Computed values

MoSn2(0001) surface (#180), 9.8 Å slab by DFT-PBE (remark: doubtful: it includes the strain energy of another functional's geometry) -> surface energy 0.94 J m-2
Mo2Si6W(001) surface (#71), 9.6 Å slab by DFT-PBE -> work function 4.89 eV
NTiZr (#31) by DFT-PBE -> bulk elastic modulus 183 GPa
NiPdSi2 (#11) by DFT-PBEsol -> length of lattice vector a 5.351 Å, lattice parameter b 3.389 Å, c-axis lattice parameter 5.839 Å, ρ_calc 6.941 g/cc, average nearest-neighbor distance ⟨dNN⟩ 2.327 Å, conventional-cell β 90.46 °
GePt2Si (#99), neutral Pt antisite on the Ge site, 32-atom host supercell, chemical potentials taken from the elemental phases by DFT-PBEsol -> E_form 0.76 eV
Br6GdY (#5), isolated sheet, 1L nanosheet by SevenNet-0 (machine-learned potential) (remark: doubtful: it includes the strain energy of another functional's geometry) -> formation energy from the elements -2.05 eV per atom
N2NbTa (#5) by DFT-PBE -> harmonic mean of the directional hole effective masses 0.178 m_e
Co, (0001) film, about 10 Å thick, with Pd for the outermost Co by DFT-PBEsol -> net spin moment 1.09 μ_B/atom
MgCd2Te3 (Imm2), Zn substituting for Mg, 1 in 5 by PBE0@PBE -> calculated largest Eg near the Fermi energy 2.735 eV, calculated energy gap between occupied and unoccupied states 2.735 eV
4H-CSi, N-for-C substitution (site 1 of 2), biaxial ε∥ = -1.6% on (0001), doping level 1/16 by DFT-PBEsol -> length of lattice vector a 3.030 Å, c-axis lattice parameter 10.08 Å, average nearest-neighbor distance at the 4-coordinate dopant site 1.900 Å, per-atom volume change ΔV/V0 -0.324 %
Li3Ag (P63/mmc), (0001) surface, 4.6 Å film by WC -> N(E) within ~0.2 eV of EF 0.482 states/eV per atom
Mo3Te3Tl(0001) surface (#176), 11.4 Å slab by DFT-PBEsol -> surface energy 0.90 J m-2
HfPt2SeTe5 (#156), P-for-Te substitution (site 4 of 5), substituted fraction x = 1/20 by PBE+D3(BJ) -> N(E) within ~0.4 eV of EF 0.311 states/eV per atom
Cu, thin film exposing the (001) face, ~7 Å thick, outermost Cu replaced by Sb by DFT-PBEsol -> N(E) within ~0.2 eV of EF 0.286 states/eV per atom
Sn4Si4C5Ge3 (Pm) by DFT-r2SCAN -> N(E) within ~0.4 eV of EF 0.118 states/eV per atom
In2NP(11-20) surface (#156), 3.9 Å slab by DFT-r2SCAN -> surface energy 0.47 J m-2